Formula	System	Functional	Remark	Result
Ir(hfac)* to Ir* + hfac* on iridium(100)	hfac: hexafluoroacetylacetonate	harmonic transition-state theory on r2SCAN+rVV10//rev-vdW-DF2	the same calculation in rev-vdW-DF2 missed its lab check on barriers; an earlier saddle may be higher; no saddle was found on the path	log10 of the forward rate constant in s⁻¹ (200 °C) 4.6; log10 of the forward rate constant in s⁻¹ (300 °C) 6.3; log10 of the forward rate constant in s⁻¹ (400 °C) 7.5; log10 of the backward rate constant in s⁻¹ (300 °C, per site at unit coverages) 5.5
elementary step (CH₃)₃CNH₂* → CH₃C(CH₂)(CH₃)NH₂* + H* over Ru(0001) in the presence of 1.3 adsorbed PhEt molecules per nm²	1.59 nm² cell, PhEt: ethylbenzene	harmonic transition-state theory on r2SCAN+rVV10//rev-vdW-DF2	the same calculation in rev-vdW-DF2 missed its lab check on clean surfaces' barriers; may be too fast, as any rise to the separated fragments isn't counted	log10 of the forward rate constant in s⁻¹ (200 °C) 6.5; log10 of the forward rate constant in s⁻¹ (300 °C) 7.5; log10 of the forward rate constant in s⁻¹ (400 °C) 8.2
the reaction Rh(acac)2* + H* → Rh(acac)* + Hacac* on Rh(100)	Hacac: acetylacetone (enol), acac: acetylacetonate	harmonic transition-state theory on RPBE//rev-vdW-DF2	the saddle is only one stage's, and another may be higher; DFT didn't follow the whole path	log10 of the forward rate constant in s⁻¹ (200 °C, per site at unit coverages) 4.2; log10 of the forward rate constant in s⁻¹ (300 °C, per site at unit coverages) 5.8; log10 of the forward rate constant in s⁻¹ (400 °C, per site at unit coverages) 7.0; log10 of the backward rate constant in s⁻¹ (300 °C, per site at unit coverages) 3.0
the reaction Mo(Cp)* + O* → Mo* + cyclo[CH(O)CHCHCHCH]* on Mo(110)	-	harmonic transition-state theory on r2SCAN+rVV10//rev-vdW-DF2	the same calculation in rev-vdW-DF2 missed its lab check on barriers; an adsorbate's ring lies on the surface, and has nearly left its metal; the saddle has no imaginary mode on a rigid slab; the saddle is only one stage's, and another may be higher; a lower path, on which other bonds change too, may exist; the barrier may be far too high, as the path may not begin at the reactant's lowest pose; DFT didn't follow the whole path	log10 of the forward rate constant in s⁻¹ (200 °C, per site at unit coverages) -13.7; log10 of the forward rate constant in s⁻¹ (300 °C, per site at unit coverages) -9.2; log10 of the forward rate constant in s⁻¹ (400 °C, per site at unit coverages) -6.1
elementary step *SiHCl₃ → *SiCl₃ + *H on the Ni/Si-terminated (010) facet of NiSi in the cell setting with b < a < c	-	harmonic transition-state theory on optB88-vdW//rev-vdW-DF2	the same calculation in rev-vdW-DF2 missed its lab check on barriers	log10 of the forward rate constant in s⁻¹ (200 °C) 12.5; log10 of the forward rate constant in s⁻¹ (300 °C) 12.5; log10 of the forward rate constant in s⁻¹ (400 °C) 12.5; log10 of the backward rate constant in s⁻¹ (300 °C, per site at unit coverages) 7.1; log10 of the reaction probability per collision from the gas (300 °C) 0.0
splitting of chemisorbed C₂H₅ into adsorbed CH₃CH and a hydrogen adatom on Al-terminated NiAl(100)	-	harmonic transition-state theory on optB88-vdW//rev-vdW-DF2	the same calculation in rev-vdW-DF2 missed its lab check on barriers	log10 of the forward rate constant in s⁻¹ (200 °C) -0.1; log10 of the forward rate constant in s⁻¹ (300 °C) 2.1; log10 of the forward rate constant in s⁻¹ (400 °C) 3.6; log10 of the backward rate constant in s⁻¹ (300 °C, per site at unit coverages) 0.0